Calculated properties

When a (0001) slab of Cu2Sn3 (R-3c) (10.5 Å film) is calculated with HISS, the calculated band gap is 0.00 eV. We ran PET-OMat-S (machine-learned potential) on an In-on-Zn substitution (In_{Zn}) (next to 4 Te) in Zn5STe4 (Cm) (1 in 25) and found that its substitution energy is 0.70 eV. When Pt2Ni3 (Pm) is calculated with HISS, the density of states within about 0.4 eV of the Fermi level is 0.251 states/eV per atom, the spin polarisation near the Fermi level is -15.45 % and the largest spin moment on one atom is 1.335 μB. We ran HSEsol on Mg6Y6PdPtAg2Al2 (P-6) and found that its density of states within about 0.4 eV of the Fermi level is 0.516 states/eV per atom. We ran DFT (PBEsol) on Hf2Zr5TiC4N4 (C2/m) and found that its volume is 11.9 Å³ per atom. When a Br-on-S substitution (Br_{S}) (6-fold site) in CsAgS3 (C2/c) (1 in 24) is calculated with DFT-LDA, the calculated widest gap near the Fermi level is 0.901 eV and the calculated gap between filled and empty levels is 0.000 eV. We ran MS0 on a Cr-on-B substitution (Cr_{B}) in silver tetracyanoborate (P-43m) (1 in 4) (remark: doubtful: it includes the strain energy of another functional's geometry) and found that its substitution energy is 3.48 eV. When a (111) slab of L12-ordered AgCu3 (8.6 Å film) is calculated with rev-vdW-DF2, the work function is 4.93 eV. When a neutral Cu vacancy (V_{Cu}) in SrYCuS3 (Cmcm) (36-atom cell) is calculated with r²SCAN+D3(BJ)-ATM, the calculated widest gap near the Fermi level is 1.692 eV and the calculated gap between filled and empty levels is 0.000 eV. When a Hg-on-Cu substitution (Hg_{Cu}) in chalcopyrite copper indium diselenide (I-42d) (1 in 8) is calculated with r2SCAN meta-GGA, the lattice constant a is 5.866 Å, the lattice constant c is 11.80 Å, the mean distance from the doped site to its 4 nearest neighbours is 2.696 Å and the change in volume per atom is 3.237 %. We ran r2SCAN meta-GGA on HfZr2Ru3 (P4/mmm) and found that its lattice constant a is 3.247 Å and its lattice constant c is 9.757 Å. We ran r2SCAN meta-GGA on Cu3Ge (P63/mmc) and found that its lattice constant a is 5.236 Å and its lattice constant c is 4.169 Å. In the lab, it shows a = 4.169, c = 7.499 Å (D0_18, phase stable above 636 C). When a (100) thin film of potassium manganese trifluoride (about 9 Å thick, with H for the outermost F) is calculated with DFT (PBEsol), the electron affinity is 2.47 eV. When an Al-on-Ga substitution (Al_{Ga}) (14-fold site) in MnCo4Ga3 (R-3m) (1 in 12) is calculated with DFT (PBEsol), the substitution energy is -0.48 eV. When the (100) surface of PdAu2In (I-4m2) (8.2 Å film) is calculated with DFT (PBEsol), the surface energy is 1.18 J/m². We ran EAM (force field) on TaFe2Pt (I-4m2) and found that its bulk modulus is 219 GPa. When a neutral Pt vacancy in NbCo4Pt (F-43m) (24-atom cell) is calculated with r2SCAN meta-GGA, the mean outward shift of the defect site's first shell of neighbours is 0.002 Å and the largest shift of a host atom is 0.037 Å. When TaVSi2As2 (P4mm) is calculated with WC, the density of states within about 0.4 eV of the Fermi level is 0.301 states/eV per atom. We ran r2SCAN meta-GGA on a neutral Pt vacancy (V_{Pt}) (4-fold site) in Ca2TiPt3Si4 (P-4m2) (30-atom cell) and found that its density of states within about 0.4 eV of the Fermi level is 0.466 states/eV per atom. When an Ag-on-Au substitution (Ag_{Au}) in Y5Ru2Au (Fmmm) (1 in 4) is calculated with HSE06 hybrid DFT, the density of states within about 0.4 eV of the Fermi level is 0.642 states/eV per atom. We ran BLYP on a (100) slab of HfTi2C (Cmmm) (4.6 Å film) and found that its density of states within about 0.2 eV of the Fermi level is 1.243 states/eV per atom. We ran vdW-DF2 on a neutral La vacancy (V_{La}) (site 2 of 2) in SrLaO (P-1) (36-atom cell, from the pure elements) (remark: doubtful: it includes the strain energy of another functional's geometry) and found that its defect formation energy is 2.39 eV. When PdW15 (R-3m) (close pair) is calculated with vdW-DF3-opt1, the density of states within about 0.4 eV of the Fermi level is 0.559 states/eV per atom. When ZrPt4Au4 (I4/mmm) is calculated with r2SCAN meta-GGA, the energy of formation is -0.36 eV per atom. We ran DFT-LDA on a neutral interstitial H atom (H_{i}) in Ba2Ag2SeTeF2 (P4mm) (32-atom cell) (remark: doubtful) and found that its calculated widest gap near the Fermi level is 0.422 eV. When a Fe-on-Mn substitution (Fe_{Mn}) in MnNi3 (P63/mmc) (1 in 6) is calculated with HSE06 hybrid DFT (remark: doubtful: the cells may be in different spin or electronic states, so their differences needn't come from the stated change), the substitution energy is -0.37 eV. When Sc2In2GaN5 (R-3m) is calculated with BLYP, the calculated widest gap near the Fermi level is 1.673 eV and the calculated gap between filled and empty levels is 1.673 eV. We ran r2SCAN meta-GGA on a W-on-Zn substitution (W_{Zn}) (site 2 of 2) in α-zinc orthovanadate (1 in 6) and found that its lattice constant a is 6.171 Å, its lattice constant b is 11.66 Å, its lattice constant c is 8.179 Å, its mean distance from the doped site to its 6 nearest neighbours is 2.005 Å and its change in volume per atom is 2.206 %. We ran DFT (PBEsol) on Hf4VGa3 (I4/mcm) and found that its energy of formation is -0.42 eV per atom. We ran WC on a Cl-on-Te substitution (Cl_{Te}) in Sn2SSe2Te (C2/m) (1 in 4) and found that its calculated gap between filled and empty levels is 0.000 eV. We ran vdW-DF on the (110) surface of Sc3HfCu2 (P4/mmm) (4.5 Å film) (remark: doubtful: it includes the strain energy of another functional's geometry) and found that its surface energy is 1.34 J/m². We ran DFT (PBEsol) on W substituting for Al in MgAl2O4 (Cmcm) (1 in 12) and found that its net spin moment of the cell is 3 μB and its largest spin moment on one atom is 1.513 μB.